First-principles data

NiIrFe$_{4}$Si$_{2}$ (P-4m2)
functional: LDA
density of states within about 0.2 eV of the Fermi level: 0.880 states/eV per atom
spin polarisation near the Fermi level: -49.84 %
largest spin moment on one atom: 2.495 μB
magnetocrystalline anisotropy (positive for an easy axis): 0.010 meV/atom
magnetocrystalline anisotropy per volume (positive for an easy axis): 0.142 MJ/m³
orbital moment of the most magnetic element: 0.042 μB

CdZn4Se3Te2 (Cm), +1.6% biaxial strain in the (001) plane
functional: SevenNet-0 (machine-learned potential)
energy relative to the unstrained cell: 2.453 meV/atom
mean in-plane stress, positive in tension: 0.904 GPa

C$_{8}$H$_{9}$NSe (P-1)
functional: rVV10
remark: without LO-TO splitting
highest zone-center phonon frequency: 3101 cm⁻¹

C$_{54}$H$_{58}$Si$_{2}$ (P-1)
functional: rVV10
remark: doubtful
hole mass (harmonic mean over directions): 1.626 m_e

ZrTi2C (Cmmm)
functional: PET-OMat-S (machine-learned potential)
bulk modulus: 117 GPa

La2Rh2PdGe3 (Amm2), on the lattice of La2Rh2PdSi3
functional: r2SCAN
mean distance to the nearest neighbour: 2.630 Å
mean distance from the Ge site to its first shell of neighbours: 2.453 Å

GaCe (Pm-3m)
functional: r2SCAN
volume: 25 Å³ per atom

CdPd$_{2}$Y$_{3}$ (P4/mmm)
functional: HSE06
calculated band gap: 0.0 eV

TaTiN (P4/nmm)
functional: PET-OMat-S (machine-learned potential)
elastic constant C44: 102.4 GPa
Poisson's ratio (Hill average): 0.300
longitudinal speed of sound in a polycrystal: 5.582 km/s
transverse speed of sound in a polycrystal: 2.985 km/s
elastic Debye temperature: 423.4 K

SnPb$_{5}$S$_{5}$Te (P3m1)
functional: rev-vdW-DF2
formation energy: -0.5 eV per atom

SnMn$_{2}$Se$_{4}$ (I-42m)
functional: PBEsol
formation energy: -0.3 eV per atom

CdGePSb (P1), P1-ordered, unlike-pair fraction 58%
functional: PBEsol
energy relative to the I212121 order: -8.232 meV/atom

SrTa2O6 (P-31m), +1.2% biaxial strain in the (10-10) plane
functional: PBEsol
energy relative to the unstrained cell: 1.707 meV/atom
mean in-plane stress, positive in tension: 1.821 GPa

GaNi$_{2}$Mg (Fm-3m)
functional: r2SCAN
formation energy: -0.3 eV per atom

IrMnLaP$_{2}$ (F222)
functional: SOGGA
density of states within about 0.4 eV of the Fermi level: 0.625 states/eV per atom

WNb2S6 (P-6m2)
functional: GFN1-xTB (tight binding)
remark: doubtful: it relaxed to a cell whose proportions differ from the given one's by over 8%
lowest optical phonon at the zone centre (negative if imaginary): 11.43 cm⁻¹

AlGaB$_{2}$As$_{4}$ (Ima2)
functional: PET-OMat-S (machine-learned potential)
longitudinal speed of sound in a polycrystal: 5.859 km/s
transverse speed of sound in a polycrystal: 3.446 km/s
elastic Debye temperature: 428.6 K

Lu2Br5 (P21/m)
functional: rev-vdW-DF2
remark: doubtful: the average over energy may be far from the value at the Fermi level itself, and can even change the other way
density of states within about 0.4 eV of the Fermi level: 0.365 states/eV per atom

xenon (Xe) (R-3m), under 4 GPa
functional: r²SCAN+D3(BJ)
volume: 42 Å³ per atom

Ti2MoGe6 (C222)
functional: LDA (VWN)
density of states within about 0.2 eV of the Fermi level: 0.341 states/eV per atom

NbV$_{2}$TiO$_{8}$ (P2/m)
functional: HSE06
calculated band gap: 0.0 eV

PtMnP (P4/nmm)
functional: HSE06
density of states within about 0.2 eV of the Fermi level: 0.274 states/eV per atom
spin polarisation near the Fermi level: 27.04 %
largest spin moment on one atom: 3.985 μB

PtRuY (Imma)
functional: r2SCAN
density: 11.74 g/cm³
mean distance to the nearest neighbour: 2.765 Å
lattice constant a: 5.102 Å
lattice constant b: 5.409 Å
lattice constant c: 7.891 Å
mean distance from the Pt site to its 6 nearest neighbours: 2.708 Å

ordered AlP$_{0.5}$As$_{0.5}$ (R3m), biaxially strained by -2.4% in the (10-10) plane
functional: r2SCAN
volume: 21 Å³ per atom